First-principles data

We ran r2SCAN+rVV10 on a TiO₂(100) (P4₂/mnm)/tetragonal SnO₂(101) junction and found that its work of separation W_sep is 2.57 J/m2, its minimum distance across the interface d_min is 2.00 Å and its interface dipole potential is 0.213 eV.

We ran r2SCAN+rVV10 on Fm-3m MgO(100) on P212121 KAs(001) and found that its work of separation W_sep is 0.293 J/m2, its minimum distance across the interface d_min is 2.67 Å and its interface dipole potential is 0.827 eV.

We ran r2SCAN+rVV10 on a cubic YP(100)/orthorhombic Ir₂Si(001) junction and found that its work of separation W_sep is 2.56 J/m2, its minimum distance across the interface d_min is 2.30 Å and its ΔΦ (YP relative to Ir₂Si) is -1.10 eV.

We ran r2SCAN+rVV10 with HSE06 band edges on tetragonal CdSnAs₂(110) contacted by cubic Laves phase NdMg₂(110) (remark: this method failed a lab check: a barrier's change between two metals on one substrate; 4f levels left out) and found that its n-type Schottky barrier is -0.287 eV and its p-type Schottky barrier is 0.478 eV.

We ran r2SCAN+rVV10 with HSE06 band edges on hexagonal AlN(112̄0) contacted by hcp Er(101̄0), coincidence cell 4 (remark: this method failed a lab check: a barrier's change between two metals on one substrate; 4f levels left out) and found that its n-type Schottky barrier is 2.31 eV and its p-type Schottky barrier is 3.34 eV.

We ran r2SCAN+rVV10 on I4/mmm MoSi2(001) on R-3m Bi4Te3(01-15) (remark: this method failed a lab check: work of separation) and found that its work of separation W_sep is 1.22 J/m2.

We ran r2SCAN+rVV10 on a trigonal Cs₂PtC₂(101̄0)/hexagonal BN(0001) junction and found that its work of separation W_sep is 0.213 J/m2, its minimum distance across the interface d_min is 3.49 Å and its interface dipole potential is -0.0498 eV.

When the 2D heterostructure BiClTe/In2Se3-tet is calculated with r2SCAN+rVV10, the adhesion energy is 11.5 meV Å⁻², the interlayer spacing is 3.63 Å and the interface dipole energy is -0.0203 eV.

We ran r2SCAN with HSE06 band edges on NiGe on BAs(001) (remark: this method failed a lab check: a barrier's change between two contacts on one III–V crystal; this method failed a lab check: a barrier's change between two nitrides or other such compounds on Si or Ge) and found that its n-type Schottky barrier is 1.41 eV and its p-type Schottky barrier is 0.348 eV.

When ScCu2Al in Fm-3m is calculated with r2SCAN, the net magnetic moment μ is 0.00 μ_B/atom.

When an orthorhombic Nb₂B₃(010)/wurtzite-stannite Cu₂HgSiS₄(110) junction is calculated with r2SCAN+rVV10, the minimum distance across the interface d_min is 2.37 Å and the interface dipole potential is -0.191 eV.

We ran r2SCAN+rVV10 on I4/mcm CoSn2(101) on Fd-3m C(100) and found that its minimum distance across the interface d_min is 2.00 Å and its interface dipole potential is -1.32 eV.

When bilayer Mn₂NiSe₄ is calculated with r2SCAN+rVV10 (remark: this method failed a lab check: work of separation), the ideal work of separation is 0.466 J/m2.

We ran HSE06+SOC on the InP/In₀.₈₁₂₅Al₀.₁₈₇₅P interface (substrate: InP(001)) and found that its barrier height for electrons going from InP to In₀.₈₁₂₅Al₀.₁₈₇₅P is 0.250 eV, its barrier height for holes going from InP to In₀.₈₁₂₅Al₀.₁₈₇₅P is 0.0411 eV, its theoretical band gap Eg of InP is 1.38 eV and its theoretical band gap Eg of In₀.₈₁₂₅Al₀.₁₈₇₅P is 1.68 eV.

We ran r2SCAN+rVV10 on a cubic MgSe₂(100)/emplectite BiCuS₂(001) junction and found that its work of separation W_sep is 0.419 J/m2, its minimum distance across the interface d_min is 2.40 Å and its interface dipole potential is -0.285 eV.

We ran r2SCAN+rVV10 with HSE06 band edges on F-43m GaAs(100) on Fm-3m NaCl(100) and found that its barrier height for holes going from GaAs to NaCl is 3.75 eV and its barrier height for electrons going from NaCl to GaAs is -1.63 eV.